Calculated properties

According to LAK, B2 ruthenium aluminide (shear strain of +4.5% between the [001] and [110] directions) has a density of electronic states g(E) within roughly 0.2 eV on either side of the Fermi level of 0.767 states/eV per atom, an average v<sub>F</sub> of 5.655 10⁵ m/s, a strain energy of 11.07 meV/atom and a σ<sub>shear</sub> of 5.820 GPa.
At the DFT (r2SCAN) level, Sc1 Te2 [Immm, #71] ([010] axis strained uniaxially by +1.5%) shows a density of electronic states g(E) within roughly 0.2 eV on either side of the Fermi level of 0.316 states/eV per atom and a σ<sub>uniaxial</sub> (tensile > 0) of 1.458 GPa.
According to DFT (r2SCAN), S4 Si1 Y5 [I4/m, #87] has a density of electronic states g(E) within roughly 0.2 eV on either side of the Fermi level of 0.367 states/eV per atom.
At the DFT (PBEsol) level, Co3CuNi4 [Cm] (+3% biaxial strain in the (001) plane, other dimensions held) shows a density of electronic states g(E) within roughly 0.2 eV on either side of the Fermi level of 1.213 states/eV per atom, a spin polarization near E<sub>F</sub> of -72.45 %, a maximum site-projected spin moment of 1.783 μB, a strain energy of 29.41 meV/atom and a mean in-plane stress σ<sub>∥</sub> (positive = tensile) of 13.68 GPa.
According to DFT (LDA), Al1 Cu1 Pt1 Ru1 [F-43m, #216] (remark: doubtful) has a density of electronic states g(E) within roughly 0.2 eV on either side of the Fermi level of 1.328 states/eV per atom and a maximum site-projected spin moment of 0.000 μB.
At the DFT (r2SCAN) level, TaTiWMo5 [I4mm] shows a density of electronic states g(E) within roughly 0.2 eV on either side of the Fermi level of 0.517 states/eV per atom.
According to AM05, Bi1 Pt6 Sc1 [P4/mmm, #123] has a density of electronic states g(E) within roughly 0.2 eV on either side of the Fermi level of 0.465 states/eV per atom.
At the hybrid DFT (HSE06) level, Cr5 Ga2 Ti1 [P-4m2, #115] ([100] axis strained uniaxially by +1.5%) shows a density of electronic states g(E) within roughly 0.2 eV on either side of the Fermi level of 0.358 states/eV per atom.
According to r2SCAN+SOC, FeIr4Al3 [P4/mmm] has a density of electronic states g(E) within roughly 0.2 eV on either side of the Fermi level of 0.356 states/eV per atom, a maximum site-projected spin moment of 3.379 μB and a magnitude of the largest atomic orbital magnetic moment of 0.038 μB.
At the OFR2 level, L1₂-ordered Pt<sub>3</sub>Ag (remark: doubtful) shows a density of electronic states g(E) within roughly 0.2 eV on either side of the Fermi level of 0.914 states/eV per atom.
At the hybrid DFT (HSE06) level, Al4 Ni1 Sn2 Y1 [R-3m, #166] shows a density of electronic states g(E) within roughly 0.2 eV on either side of the Fermi level of 0.185 states/eV per atom.
According to DFT (PBEsol), Al2 Ir1 Mn2 Pt1 Zn2 [P-4m2, #115] has a density of electronic states g(E) within roughly 0.2 eV on either side of the Fermi level of 0.252 states/eV per atom, a spin polarization near E<sub>F</sub> of 53.60 % and a maximum site-projected spin moment of 3.277 μB.
At the DFT (PBEsol) level, Hf6Ga2B [P4/mmm] shows a density of electronic states g(E) within roughly 0.2 eV on either side of the Fermi level of 0.656 states/eV per atom.
According to DFT (PBEsol), LaCuAg3Si2 [Amm2] (+3% biaxial strain in the (001) plane, other dimensions held) has a density of electronic states g(E) within roughly 0.2 eV on either side of the Fermi level of 0.348 states/eV per atom and a mean in-plane stress σ<sub>∥</sub> (positive = tensile) of 5.925 GPa.
According to DFT (PBEsol), Al2 Cu2 Fe1 [I4/mmm, #139] has a density of electronic states g(E) within roughly 0.2 eV on either side of the Fermi level of 0.432 states/eV per atom.
At the DFT (LDA) level, CsAuF4 [P4/mmm] shows a density of electronic states g(E) within roughly 0.2 eV on either side of the Fermi level of 0.160 states/eV per atom.
According to WC, Hf6PtAl2 [P-62m] (+1.6% uniaxial strain along [1-100]) has a density of electronic states g(E) within roughly 0.2 eV on either side of the Fermi level of 0.872 states/eV per atom.
At the DFT (PBEsol) level, BaPdPt2O6 [Cmmm] (on the lattice of SrPdPt2O6) shows a density of electronic states g(E) within roughly 0.2 eV on either side of the Fermi level of 0.241 states/eV per atom, a shear modulus (VRH average) of 40.76 GPa, a Young's modulus (Voigt–Reuss–Hill average) of 115.5 GPa, a S-wave velocity of the polycrystalline material of 2.025 km/s and a θ<sub>D</sub> from elastic constants of 297.2 K.
According to r2SCAN+SOC, F6 Ga1 W1 [F-43m, #216] has a density of electronic states g(E) within roughly 0.2 eV on either side of the Fermi level of 1.303 states/eV per atom.
At the DFT (PBEsol) level, tetragonal molybdenum monoboride ([001] axis strained uniaxially by -4.5%) shows a density of electronic states g(E) within roughly 0.2 eV on either side of the Fermi level of 0.329 states/eV per atom, a strain energy of 34.48 meV/atom and a σ<sub>uniaxial</sub> (tensile > 0) of -25.02 GPa.
At the DFT (PBEsol) level, C1 Ge1 Pb1 [Ima2, #46] (P = 9 GPa) shows a density of electronic states g(E) within roughly 0.2 eV on either side of the Fermi level of 0.358 states/eV per atom.
At the DFT (PBEsol) level, C1 S1 Sc1 Y1 [P6<sub>3</sub>mc, #186] shows a density of electronic states g(E) within roughly 0.2 eV on either side of the Fermi level of 0.064 states/eV per atom, a shear modulus (VRH average) of 83.08 GPa, a Young's modulus (Voigt–Reuss–Hill average) of 203.1 GPa, a single-crystal elastic constant C11 of 224.8 GPa, a single-crystal elastic constant C12 of 72.43 GPa and a single-crystal elastic constant C13 of 61.59 GPa.
According to DFT (PBEsol), Ni1 Pt7 Sn1 [Imm2, #44] has a density of electronic states g(E) within roughly 0.2 eV on either side of the Fermi level of 1.094 states/eV per atom, a spin polarization near E<sub>F</sub> of -7.76 % and a maximum site-projected spin moment of 0.258 μB.
At the MS-PBEl level, Ag1 Al2 Ba1 [R-3m, #166] shows a density of electronic states g(E) within roughly 0.2 eV on either side of the Fermi level of 0.766 states/eV per atom and an average v<sub>F</sub> of 4.285 10⁵ m/s.
According to DFT (LDA), InGa2BSb4 [R3m] has a density of electronic states g(E) within roughly 0.2 eV on either side of the Fermi level of 0.070 states/eV per atom.
According to DFT (PBEsol), WPt5 [P4/mmm] has a density of electronic states g(E) within roughly 0.2 eV on either side of the Fermi level of 1.201 states/eV per atom.
According to BEEF-vdW, L21 UNi<sub>2</sub>In (ε<sub>biax</sub> = +3.6% in the (001) plane) has a density of electronic states g(E) within roughly 0.2 eV on either side of the Fermi level of 1.875 states/eV per atom, an average v<sub>F</sub> of 1.469 10⁵ m/s, a strain energy of 28.56 meV/atom and a mean in-plane stress σ<sub>∥</sub> (positive = tensile) of 7.141 GPa.
According to WC, SrPd5Ge2 [Immm] has a density of electronic states g(E) within roughly 0.2 eV on either side of the Fermi level of 0.422 states/eV per atom.
According to AM05, Sb2 Ta1 Ti5 [P-4m2, #115] ([001] axis strained uniaxially by -2%) (remark: doubtful: the average over energy may be far from the value at the Fermi level itself, and can even change the other way) has a density of electronic states g(E) within roughly 0.2 eV on either side of the Fermi level of 1.558 states/eV per atom.
According to DFT (PBEsol), MnBSn [P21/m] has a density of electronic states g(E) within roughly 0.2 eV on either side of the Fermi level of 0.582 states/eV per atom.
At the hybrid DFT (HSE06) level, Ru1 Sc6 Te2 [P-62m, #189] shows a density of electronic states g(E) within roughly 0.2 eV on either side of the Fermi level of 0.611 states/eV per atom.
According to r2SCAN+D3(BJ), Ag3 Pd5 [C2/m, #12] (C2/m-ordered, unlike-pair fraction 46%) has a density of electronic states g(E) within roughly 0.2 eV on either side of the Fermi level of 0.783 states/eV per atom.